First-principles data

With r²SCAN+rVV10 with HSE06 band edges, we obtain for KI(110) (Fm3̄m) deposited on ZnWO₄(010) (P2/c) a valence band discontinuity ΔE_v (positive if higher in KI) of 1.31 eV and a conduction band discontinuity ΔE_c (positive if higher in KI) of 1.68 eV.

With r²SCAN+rVV10 with HSE06 band edges, we obtain for P21/c As2Se3(010) on P63/mmc WSe2(0001), fit 2 a valence band discontinuity ΔE_v (positive if higher in As₂Se₃) of -0.494 eV and a conduction band discontinuity ΔE_c (positive if higher in As₂Se₃) of 0.0556 eV.

Calculations on Si₂CN₄(100) (Aea2) deposited on SiO₂(011̄1) (P3₂21) with r²SCAN+rVV10 with HSE06 band edges yield a valence band discontinuity ΔE_v (positive if higher in Si₂CN₄) of 2.05 eV and a conduction band discontinuity ΔE_c (positive if higher in Si₂CN₄) of -0.0420 eV.

Calculations on Pm-3m SrZrO3(100) on P-3m1 TiS2(0001) with r²SCAN+rVV10 with HSE06 band edges yield a valence band discontinuity ΔE_v (positive if higher in SrZrO₃) of -0.473 eV and a conduction band discontinuity ΔE_c (positive if higher in SrZrO₃) of 3.76 eV.

With r²SCAN+rVV10 with HSE06 band edges, we obtain for PtS₂(0001) (P3̄m1) deposited on Li₃TaO₄(001) (C2/c) a valence band discontinuity ΔE_v (positive if higher in PtS₂) of 1.59 eV and a conduction band discontinuity ΔE_c (positive if higher in PtS₂) of -3.36 eV.

With r²SCAN+rVV10 with HSE06 band edges, we obtain for LaSb₅O₁₂(101̄4) (R3̄m) deposited on MgWO₄(110) (P2/c) a valence band discontinuity ΔE_v (positive if higher in LaSb₅O₁₂) of 1.07 eV and a conduction band discontinuity ΔE_c (positive if higher in LaSb₅O₁₂) of 0.956 eV.

With r²SCAN+rVV10 with HSE06 band edges, we obtain for CaF₂(110) (Fm3̄m) deposited on BaSrTi₂O₆(100) (I4mm) [perovskite (110)] a valence band discontinuity ΔE_v (positive if higher in CaF₂) of -3.61 eV and a conduction band discontinuity ΔE_c (positive if higher in CaF₂) of 2.57 eV.

With r²SCAN+rVV10 with HSE06 band edges, we obtain for R3m MoS2(0001) on R-3c Al2O3(0001) a valence band discontinuity ΔE_v (positive if higher in MoS₂) of 1.40 eV and a conduction band discontinuity ΔE_c (positive if higher in MoS₂) of -5.38 eV.

Calculations on SrBiO₃(011) (P2₁/c) deposited on MoTe₂(0001) (P6₃/mmc) with r²SCAN+rVV10 with HSE06 band edges yield a valence band discontinuity ΔE_v (positive if higher in SrBiO₃) of 0.618 eV and a conduction band discontinuity ΔE_c (positive if higher in SrBiO₃) of 0.499 eV.

Calculations on P63/mmc WS2(0001) on F-43m InSb(111)A with r²SCAN+rVV10 with HSE06 band edges yield a valence band discontinuity ΔE_v (positive if higher in WS₂) of -0.963 eV and a conduction band discontinuity ΔE_c (positive if higher in WS₂) of 0.452 eV.

With r²SCAN+rVV10 with HSE06 band edges, we obtain for NiO(100) (Fm3̄m) deposited on GaSb(110) (F4̄3m), coincidence cell 2 a valence band discontinuity ΔE_v (positive if higher in NiO) of -1.27 eV and a conduction band discontinuity ΔE_c (positive if higher in NiO) of 2.74 eV.

With r²SCAN+rVV10 with HSE06 band edges, we obtain for F-43m BN(100) on Pa-3 RuSe2(100) a valence band discontinuity ΔE_v (positive if higher in BN) of -0.340 eV and a conduction band discontinuity ΔE_c (positive if higher in BN) of 4.23 eV.

Calculations on YAlO₃(110) (Pnma) deposited on BaCO₃(100) (Pnma) with r²SCAN+rVV10 with HSE06 band edges yield a valence band discontinuity ΔE_v (positive if higher in YAlO₃) of 0.795 eV and a conduction band discontinuity ΔE_c (positive if higher in YAlO₃) of 1.89 eV.

Calculations on ZnSnAs₂(110) (I4̄2d) deposited on AlInAs₂(100) (P4̄m2) [zincblende (110)] with r²SCAN+rVV10 with HSE06 band edges yield a valence band discontinuity ΔE_v (positive if higher in ZnSnAs₂) of 0.309 eV and a conduction band discontinuity ΔE_c (positive if higher in ZnSnAs₂) of -0.445 eV.

Calculations on ZnSe(110) (F4̄3m) deposited on Mg₂Ge(111) (Fm3̄m) with r²SCAN+rVV10 with HSE06 band edges yield a valence band discontinuity ΔE_v (positive if higher in ZnSe) of -1.27 eV and a conduction band discontinuity ΔE_c (positive if higher in ZnSe) of 0.653 eV.

With r²SCAN+rVV10 with HSE06 band edges, we obtain for LuNiSb(110) (F4̄3m) deposited on La₂Hf₂O₇(110) (Fd3̄m) a valence band discontinuity ΔE_v (positive if higher in LuNiSb) of 4.45 eV and a conduction band discontinuity ΔE_c (positive if higher in LuNiSb) of -1.11 eV.

With r²SCAN+rVV10 with HSE06 band edges, we obtain for SrY₂O₄(001) (Pnma) deposited on ScAlN₂(010) (Pmc2₁) [wurtzite (10-10)] a valence band discontinuity ΔE_v (positive if higher in SrY₂O₄) of -2.38 eV and a conduction band discontinuity ΔE_c (positive if higher in SrY₂O₄) of -1.29 eV.

Calculations on YPtSb(110) (F4̄3m) deposited on RbBr(100) (Fm3̄m) with r²SCAN+rVV10 with HSE06 band edges yield a valence band discontinuity ΔE_v (positive if higher in YPtSb) of 4.78 eV and a conduction band discontinuity ΔE_c (positive if higher in YPtSb) of 0.0598 eV.

With r²SCAN+rVV10 with HSE06 band edges, we obtain for I4/mmm Sr4As2O(001) on R-3c MgCO3(10-14) a valence band discontinuity ΔE_v (positive if higher in Sr₄As₂O) of 4.58 eV and a conduction band discontinuity ΔE_c (positive if higher in Sr₄As₂O) of -0.827 eV.

Calculations on Ba₂ZrO₄(001) (I4/mmm) deposited on GaAs(110) (F4̄3m) with r²SCAN+rVV10 with HSE06 band edges yield a valence band discontinuity ΔE_v (positive if higher in Ba₂ZrO₄) of -1.92 eV and a conduction band discontinuity ΔE_c (positive if higher in Ba₂ZrO₄) of 1.39 eV.

Calculations on ZrSe₃(001) (P2₁/m) deposited on BiO₂(100) (C2/c) with r²SCAN+rVV10 with HSE06 band edges yield a valence band discontinuity ΔE_v (positive if higher in ZrSe₃) of 0.642 eV and a conduction band discontinuity ΔE_c (positive if higher in ZrSe₃) of -0.720 eV.

With r²SCAN+rVV10 with HSE06 band edges, we obtain for BiGaO₃(001) (Pcca) deposited on Cu₂ZnSnS₄(100) (I4̄) a valence band discontinuity ΔE_v (positive if higher in BiGaO₃) of -1.49 eV and a conduction band discontinuity ΔE_c (positive if higher in BiGaO₃) of 0.125 eV.

Calculations on Ba₃V₂O₈(0001) (R3̄m) deposited on SrMg₂As₂(0001) (P3̄m1) with r²SCAN+rVV10 with HSE06 band edges yield a valence band discontinuity ΔE_v (positive if higher in Ba₃V₂O₈) of -3.66 eV and a conduction band discontinuity ΔE_c (positive if higher in Ba₃V₂O₈) of -0.177 eV.

With r²SCAN+rVV10 with HSE06 band edges, we obtain for Th₂N₂Te(101) (I4/mmm) deposited on GaAs(111)B (F4̄3m) a valence band discontinuity ΔE_v (positive if higher in Th₂N₂Te) of -0.914 eV and a conduction band discontinuity ΔE_c (positive if higher in Th₂N₂Te) of -0.174 eV.

Calculations on Cu₃TaS₄(100) (P4̄3m) deposited on ZrO₂(001) (P4₂/nmc) with r²SCAN+rVV10 with HSE06 band edges yield a valence band discontinuity ΔE_v (positive if higher in Cu₃TaS₄) of 3.59 eV and a conduction band discontinuity ΔE_c (positive if higher in Cu₃TaS₄) of 0.742 eV.

With r²SCAN+rVV10 with HSE06 band edges, we obtain for F-43m AlSb(110) on F-43m ScPdSb(110) a valence band discontinuity ΔE_v (positive if higher in AlSb) of -1.12 eV and a conduction band discontinuity ΔE_c (positive if higher in AlSb) of 0.0298 eV.

With r²SCAN+rVV10 with HSE06 band edges, we obtain for MoS₂(0001) (P6₃/mmc) deposited on MgCl₂(0001) (P3̄m1) a valence band discontinuity ΔE_v (positive if higher in MoS₂) of 3.33 eV and a conduction band discontinuity ΔE_c (positive if higher in MoS₂) of -2.22 eV.

With r²SCAN+rVV10 with HSE06 band edges, we obtain for Fm-3m CaF2(111) on Amm2 BaTiO3(100), fit 3 a valence band discontinuity ΔE_v (positive if higher in CaF₂) of -2.10 eV and a conduction band discontinuity ΔE_c (positive if higher in CaF₂) of 3.88 eV.

With r²SCAN+rVV10 with HSE06 band edges, we obtain for ZnSe(110) (F4̄3m) deposited on RbLuS₂(101̄4) (R3̄m) a valence band discontinuity ΔE_v (positive if higher in ZnSe) of 0.131 eV and a conduction band discontinuity ΔE_c (positive if higher in ZnSe) of -0.760 eV.

With r²SCAN+rVV10 with HSE06 band edges, we obtain for C2/c SrGeO3(10-1) on P42/mnm TiO2(110) a valence band discontinuity ΔE_v (positive if higher in SrGeO₃) of -1.15 eV and a conduction band discontinuity ΔE_c (positive if higher in SrGeO₃) of 0.749 eV.

With r²SCAN+rVV10 with HSE06 band edges, we obtain for MgI₂(0001) (P3̄m1) deposited on SnO₂(100) (P4₂/mnm), coincidence cell 2 a valence band discontinuity ΔE_v (positive if higher in MgI₂) of 2.32 eV and a conduction band discontinuity ΔE_c (positive if higher in MgI₂) of 3.61 eV.

Calculations on I4/mmm Ba2SnO4(001) on I-42d AgAlS2(101) with r²SCAN+rVV10 with HSE06 band edges yield a valence band discontinuity ΔE_v (positive if higher in Ba₂SnO₄) of -0.526 eV and a conduction band discontinuity ΔE_c (positive if higher in Ba₂SnO₄) of 0.704 eV.